Computed values

PtS4Ti (No. 164), neutral Ti_S defect (next to 3 Ti), 24-site supercell, all Δμ = 0 relative to the elemental phases
functional: optB86b-vdW
remark: doubtful: it includes the strain energy of another functional's geometry
formation energy E_f: 3.14 eV